DFT results

According to HSE06-D3(BJ)//r2SCAN+rVV10, the etch step (*O)2Si(CH3)2 + HF(g) + NH3(g) → (*O)2SiF(CH3) + CH4(g) + NH3(g) (HF replacing CH3, with NH3 as the proton's relay) on amorphous SiO2 surface bearing 4.1 Si-CH3 groups per square nanometer (at the Si that starts bonded to O at 1.64, O at 1.65, C at 1.84 and C at 1.85 Å, whose 1.84 Å bond breaks, 1.45 nm² cell) (remark: one patch of a glass that a learned potential made; one site of one small amorphous model) has a computed band gap of the thin slab before the reaction step, including surface states of 6.96 eV, a vacuum-referenced highest occupied eigenvalue of the slab prior to the step of -7.94 eV and a lowest unoccupied level of the slab relative to the vacuum level before reaction of -0.98 eV.
At the r2SCAN+rVV10 level, adsorbed SiH3(NiPr2) on Si(111):CH3 with every surface Si site bearing one CH3 (coverage 0.87 per nm², intact) shows a surface deformation energy of 0.00 eV, an E(adsorbate in adsorbed geometry) − E(relaxed free adsorbate) of 0.00 eV, an adsorbate-surface interaction energy E_int at the adsorbed geometry of -0.42 eV and a non-local dispersion part of the adsorption energy of -0.32 eV.
At the r²SCAN level, an In atom (neighbours O at 2.05, 2.13, 2.17 and 2.20 Å; H at 1.82 Å; nearest metal In at 3.24 Å; 1.82 Å from the defect) at interstitial H (charge -1; as H on metal; nearest metals In at 1.8 Å, In at 2.0 Å, In at 2.5 Å, In at 3.3 Å and In at 3.7 Å) in amorphous-phase In2O3 (remark: not checked against measurements; a learned potential made the glass; usually not the lowest form at this charge; without the cell's charged background, about 0.2 eV higher per unit of positive charge; with the core hole its sign may differ) shows an initial-state chemical shift of the In 1s binding energy from its mean in the defect-free film of 0.05 eV and an initial-state ΔBE(In 1s) vs. the same atom without the defect of -0.05 eV.
According to r²SCAN, a Cu-on-Ba substitution in tetragonal perovskite barium titanate (remark: the perfect host is probably unstable at 0 K) has a QTAIM charge of the Cu atom with the defect in the +1 charge state of 1.27 e, a QTAIM charge of the Cu atom with the defect in the 0 charge state of 1.13 e and a QTAIM charge of the Cu atom with the defect in the -1 charge state of 0.78 e.
According to r²SCAN, interstitial Ti in baddeleyite-type hafnium oxide (net spin 1 μB at charge +1 and 0 μB at charge 0) (remark: the spin is unsure) has a mass-weighted atomic displacement between the relaxed +1 and 0 charge states of 2.14 amu^½ Å and a peak atomic displacement for the +1/0 charge-state pair of 0.12 Å.
According to LDA, antipolar orthorhombic (Pbca) HfO2 with Sr on 6.25% of the cation sites and compensating vacancies on 3.12% of the O sites, with the dopants filling adjacent cation planes in turn, normal to the polar phase's b axis (stress-free, Hf30Sr2O62 cell) (remark: not checked against measurements) has a computed band gap (counting any defect levels) of 3.90 eV.
According to r²SCAN, an O atom (bonded to 2 In and 1 Ga; 3.76 Å from the defect) at an O vacancy (charge +2; the missing O was bonded to 2 In and 2 Zn; nearest metals Zn at 2.2 Å, In at 2.4 Å, In at 2.4 Å, Ga at 3.0 Å and Zn at 3.5 Å) in amorphous-phase InGaZnO4 (remark: not checked against measurements; a learned potential made the glass; includes a lasting rearrangement of the glass; without the cell's charged background, about 0.2 eV higher per unit of positive charge; with the core hole its sign may differ) has an initial-state chemical shift of the O 1s binding energy from its mean in the defect-free film of -0.31 eV and an initial-state ΔBE(O 1s) vs. the same atom without the defect of 0.25 eV.
According to r2SCAN on HSE06 geometries, interstitial Ti in GaN (gallium nitride) (charge +3, spin 1/2, about Cs symmetry, nucleus: Ga with 4 N at 1.93 to 2.05 Å, 4.2 Å from the atom with the most spin, mean of 2 alike) has a C_Q(⁶⁹Ga) of 26.2 MHz and an atomic spin population (Voronoi partitioning) of 0.001 electrons.
At the RPBE on rescaled r2SCAN geometries level, the bound F–vacancy pair, with the vacancy on the O site, in IrO2 (iridium oxide) (space group P42/mnm) (remark: not checked against measurements) shows a log10 of the vacancy-to-host-atom ratio at which half of the fluorine is trapped at 100 °C of -68.2, a log10 of the vacancy-to-host-atom ratio at which half of the fluorine is trapped at 400 °C of -37.8 and a log10 of the vacancy-to-host-atom ratio at which half of the fluorine is trapped at 800 °C of -23.8.
According to scalar-relativistic r2SCAN, an isolated neutral Na–Bi atom pair (lowest electronic state found) has a HOMO eigenvalue at an interatomic distance of 2 Å of -3.67 eV, a HOMO eigenvalue at an interatomic distance of 2.2 Å of -3.84 eV, a HOMO eigenvalue at an interatomic distance of 2.4 Å of -3.87 eV and a HOMO eigenvalue at an interatomic distance of 2.6 Å of -3.87 eV.
According to r²SCAN, a freestanding nanowire (growth direction [100], diameter 1.64 nm) of TaAs (tantalum arsenide) (space group I41md) (42 atoms per repeat, as Ta21As21, 300 K, current along the wire, by projection on atomic spheres) (remark: partly reconstructed from the ideal cut; magnetic here, unlike the bulk, perhaps spuriously; functionals differ widely on its moments; its moments gain little, and may vanish with more k-points; the k-mesh may miscount a channel) has a fraction of the ballistic conductance carried by undercoordinated atoms of 58.0 %.
According to HSE06 on r2SCAN geometries, an O atom (bonded to 4 Zn; to 5 Zn without the defect; 3.04 Å from the defect) at an O vacancy holding one H (charge -1; as H on metal; the missing O was bonded to 4 Zn; nearest metals Zn at 1.8 Å, Zn at 1.9 Å, Zn at 2.2 Å, Zn at 2.8 Å and Zn at 3.4 Å) in amorphous In-Zn oxide (In:Zn = 1:5) (remark: such values missed their lab check; a learned potential made the glass; it may ionize in a larger cell; metals trap two of the electrons, and in HSE06 such forms are almost never as stable as charge +1; the sign means little, as η is near 1) has a ¹⁷O QCC (C_Q) of -3.24 MHz.
At the r2SCAN with HSE06 band edges level, interstitial Mg in ZrO2 (space group P42/nmc) (with the pure elements as reservoirs) (remark: a lower state may be missing; not checked against measurements) shows a defect formation energy E^f for a mid-gap Fermi level of -0.49 eV and a most stable charge state with the Fermi level at midgap of 2 e.
At the r2SCAN-D4//ωB97X-D3(BJ) level, the unimolecular decomposition of CrOF(g) to CrF(g) and O(g) (remark: not checked against measurements) shows a bond strength (BDE, 0 K) of 5.38 eV.
According to scalar-relativistic ωB97M-V, an isolated neutral Sb–Ir atom pair (lowest electronic state found, relative to the separate atoms) (remark: not checked against measurements; lacks spin-orbit coupling, which matters here) has an interaction energy at a separation of 1.8 Å of 4.889 eV, an interaction energy at a separation of 2 Å of -0.610 eV and an interaction energy at a separation of 2.2 Å of -2.190 eV.
According to transition-state theory on rev-vdW-DF2//r2SCAN+rVV10, the reaction HfCp(NMe2)3 → C11H22HfN3* + H* (by C-H scission; HfCp(NMe2)3 = (cyclopentadienyl)tris(dimethylamido)hafnium) at a full inhibitor layer of ethanethiol (bound by EtSH → C2H5S* + ½ H2; 6.3 per nm²) on bare Ru(0001) (1.57 nm² cell, gas at 10 Pa) (remark: not checked against measurements; a product has no bond to the surface, and might desorb; an unconfirmed saddle; with estimated vibrations) has a base-10 logarithm of the reverse rate coefficient in s⁻¹ at 250 °C of -1.6.